Computed values

We ran r2SCAN molecular dynamics on the recoil ejection of HfCl3 from the surface of initially bare amorphous HfO2, with O replaced by 2 Cl at 7.5 per nm² (single trajectory, recoil energy 4.456 eV, whole HfCl3 group kicked along the outward surface normal, 3 Hf–Cl bonds to the surface, group's Hf atom 1.39 Å below the topmost atom, 1.19 nm² cell, 0 K) (remark: a learned potential made the glass) and found that its increase in potential energy at t = 32.04 fs is 0.34 eV, its increase in potential energy at t = 62.04 fs is 0.66 eV, its increase in potential energy at t = 95.04 fs is 0.99 eV, its increase in potential energy at t = 134.04 fs is 1.25 eV, its increase in potential energy at t = 173.04 fs is 1.42 eV and its increase in potential energy at t = 218.04 fs is 1.51 eV. When the elementary step chd* → cyclo[CH2CHCHCHCHCH]* + H* on Ru(0001) with coadsorbed C2H5 at 4.9 per nm² (1.02 nm² cell, chd: 1,3-cyclohexadiene) is calculated with rev-vdW-DF2 (remark: the layer has a lower arrangement that the search missed; the layer rearranges into a higher form than its reference, and a lower one may exist; the search may have missed a lower arrangement of the layer), the carbon-hydrogen distance in the activated complex (bond being broken) is 1.37 Å, the absolute value of the transition-state imaginary frequency, frozen slab is 607 cm^-1, the Q_ads^TS (Bader, net) is -0.42 e and the zero-point energy correction to the forward activation energy is -0.11 eV. When the band of the antisymmetric Al-O stretch of O bonded to three Al and Mo (the higher in wavenumber of 2 such; one mode per cell) at the reacting site after the step MoF6 → MoF5* + F* on bare α-Al2O3(0001) (1.4 nm² cell) is calculated with GGA-PBEsol (remark: not checked against measurements; the product may have lower forms), the out-of-plane IR intensity per cell is 3.1 km/mol. When wurtzite GaN with Be on 16.7% of the cation sites and Ti on 16.7% of the cation sites (stress-free, one quasi-random Ga32Be8Ti8N48 cell, lowest unconstrained path found for polarization reversal in 48 formula units) is calculated with GGA-PBEsol (remark: not checked against measurements), the energy barrier to polarisation reversal, ΔE_b is 89.6 meV per formula unit. When the Si2Cl6* → 2 SiCl3* step on the Si-terminated CoSi2(111) surface at a precoverage of 1.8 PF3 per nm² (A = 1.12 nm²) is calculated with r2SCAN+rVV10//rev-vdW-DF2 (remark: the same calculation in rev-vdW-DF2 missed its lab check on clean surfaces' barriers; a lower path, on which other bonds change too, may exist; only an estimate, as no saddle converged), the transition-state energy relative to the adsorbed reactant is 2.34 eV and the transition-state energy referenced to the vapour-phase reactant is 1.70 eV. We ran LAK on r2SCAN geometries on an O atom (bonded to 2 In and 1 Ga; 3.63 Å from the defect) at an O vacancy holding one H (charge -1; as H on metal; the missing O was bonded to 1 In, 1 Ga and 1 Zn; nearest metals Ga at 1.8 Å, Zn at 1.9 Å, Zn at 2.5 Å, In at 2.7 Å and Ga at 3.6 Å) in non-crystalline In–Ga–Zn oxide with [In]:[Ga]:[Zn] = 2:1:2 (remark: such values missed their lab check; a learned potential made the glass; it may ionize in a larger cell; metals trap two of the electrons, and in HSE06 such forms are almost never as stable as charge +1) and found that its ¹⁷O quadrupole coupling constant (C_Q) is 5.32 MHz. When the solution-phase oxidation by HO2⁻ of the Si–Si linkage in SiH2(SiH3)–SiH3 (a cluster mimicking silicon, with water as solvent) (1 M etchant, +2 explicit H2O, multi-step oxidation) is calculated with ωB97M-V/C-PCM//B3LYP-D4 (remark: this method missed its lab check; the change with temperature is unreliable), the log10 of the per-bond transition state theory rate in s⁻¹ at 80 °C in 1 M etchant is 4.6. We ran HSE06 hybrid DFT on hydrogen interstitial near the heterointerface of an amorphous Al2O3 film on amorphous SiO2 (z = 0.7 Å into a-SiO2 (z = 0 at interface 1), nearest bonded atoms 1 O at q = +1 and 2 Al at q = -1) (remark: one site in one model; its depth differs with its charge; this method missed its lab check) and found that its effective correlation energy U_eff at charge state 0 is -3.28 eV. We ran r2SCAN meta-GGA on ZrO2:Sr (Pca2₁, 6.25% cation-site substitution, 3.12% of O sites vacant for charge balance) ((001) film, in-plane biaxial strain -2%, a single quasi-random Zr30Sr2O62 configuration, best (lowest) unconstrained path found for reversing P in 32 f.u.) (remark: not checked against measurements; the path passes a structure below both polar states) and found that its energy barrier to polarisation reversal, ΔE_b is 11.3 meV per formula unit. When the gas-phase reaction Os(PF3)5 → Os(PF3)4 + PF3 is calculated with a collision-limit estimate on ωB97M(2)//PBE0-D3(BJ) (remark: not checked against measurements), the log10 of an upper bound on the high-pressure rate constant in s⁻¹ at 300 °C is -0.5 and the log10 of an upper bound on the high-pressure rate constant in s⁻¹ at 400 °C is 2.5. We ran HSE06 hybrid DFT on the point defect Ni_{Ti} in anatase titanium dioxide (charge -1, spin 1/2, about D2d symmetry, nucleus: Ti with 6 O at 1.93 to 2.03 Å, 2.99 Å from the atom with the most spin, mean of 4 alike) and found that its N↑ − N↓ in the atom's Voronoi cell is 0.002 electrons and its integrated d spin density inside the atomic PAW sphere is 0.003 electrons. When the reaction SiF2* → SiF* + F* on Pt(111) is calculated with rev-vdW-DF2 (remark: this method missed its lab check; the top lies below the separated reactants or products), the transition-state energy relative to the adsorbed reactant is 1.63 eV and the transition-state energy referenced to the vapour-phase reactant is -1.68 eV.